First-principles data

formula; space group; system; functional; result
Ir2K3MgO9; P63/mmc, hexagonal; 193Ir nuclear gamma resonance (NGR) spectrum; DFT-r2SCAN; "ΔEQ(Ir) -2.29 mm/s; electric field gradient Vzz at Ir -14.8 ×10²¹ V/m²; η of the EFG at Ir 0.15"
Zr4IrCu3; R-3m; 193Ir Mössbauer spectrum; DFT-r2SCAN; "ΔEQ(Ir) 0.35 mm/s; electric field gradient Vzz at Ir 2.29 ×10²¹ V/m²; η of the EFG at Ir 0.00"
Au3Ba2Sn6; P-62m, hexagonal; 197Au nuclear gamma resonance (NGR) spectrum; DFT-r2SCAN; "ΔEQ(Au) -0.49 mm/s; electric field gradient Vzz at Au -4.66 ×10²¹ V/m²; η of the EFG at Au 0.11"
Tc2Ru5Ir; Amm2; 193Ir Mössbauer spectrum; DFT-r2SCAN; "ΔEQ(Ir) -0.75 mm/s; electric field gradient Vzz at Ir -4.86 ×10²¹ V/m²; η of the EFG at Ir 0.16"
IrNb12Rh3; Pmmm, orthorhombic; 193Ir nuclear gamma resonance (NGR) spectrum; DFT-r2SCAN; ΔEQ(Ir) 0.03 mm/s
Co6IrPt; P-6m2, hexagonal; 193Ir nuclear gamma resonance (NGR) spectrum; DFT-r2SCAN; "ΔEQ(Ir) -0.13 mm/s; electric field gradient Vzz at Ir -0.83 ×10²¹ V/m²; η of the EFG at Ir 0.00"
AuTiZr2; P42/mmc, tetragonal; 197Au nuclear gamma resonance (NGR) spectrum; DFT-r2SCAN; "ΔEQ(Au) -0.41 mm/s; electric field gradient Vzz at Au -3.50 ×10²¹ V/m²; η of the EFG at Au 0.76"
Pt3IrO8; P63mc; 193Ir Mössbauer spectrum; DFT-r2SCAN; "ΔEQ(Ir) 4.03 mm/s; electric field gradient Vzz at Ir 26.1 ×10²¹ V/m²; η of the EFG at Ir 0.00"
Au2OSr4; I4/mmm, tetragonal; 197Au nuclear gamma resonance (NGR) spectrum; DFT-r2SCAN; "ΔEQ(Au) 1.35 mm/s; electric field gradient Vzz at Au 12.7 ×10²¹ V/m²; η of the EFG at Au 0.00"
AuGaS2; Pc, monoclinic; 197Au nuclear gamma resonance (NGR) spectrum; DFT-r2SCAN; "ΔEQ(Au) -4.83 mm/s; electric field gradient Vzz at Au -45.2 ×10²¹ V/m²; η of the EFG at Au 0.20"
Ag2Au; I4/mmm, tetragonal; 197Au nuclear gamma resonance (NGR) spectrum; DFT-r2SCAN; "ΔEQ(Au) 0.54 mm/s; electric field gradient Vzz at Au 5.06 ×10²¹ V/m²; η of the EFG at Au 0.00"
CsCl-type AuMg; -; 197Au nuclear gamma resonance (NGR) spectrum; DFT-r2SCAN; ΔEQ(Au) 0.05 mm/s
AuPtY2; Pmc21, orthorhombic; 197Au nuclear gamma resonance (NGR) spectrum; DFT-r2SCAN; "ΔEQ(Au) -2.24 mm/s; electric field gradient Vzz at Au -18.7 ×10²¹ V/m²; η of the EFG at Au 0.92"
Ag2AuF8Tl; P-1, triclinic; 197Au nuclear gamma resonance (NGR) spectrum; DFT-r2SCAN; "ΔEQ(Au) -1.25 mm/s; electric field gradient Vzz at Au -11.7 ×10²¹ V/m²; η of the EFG at Au 0.26"
Er3Ir4Ge13; Pm-3n; 193Ir Mössbauer spectrum; DFT-r2SCAN; "ΔEQ(Ir) 0.74 mm/s; electric field gradient Vzz at Ir 4.83 ×10²¹ V/m²; η of the EFG at Ir 0.00"
Sr2CaLaIr; P4/mmm; 193Ir Mössbauer spectrum; DFT-r2SCAN; "ΔEQ(Ir) 3.17 mm/s; electric field gradient Vzz at Ir 20.6 ×10²¹ V/m²; η of the EFG at Ir 0.00"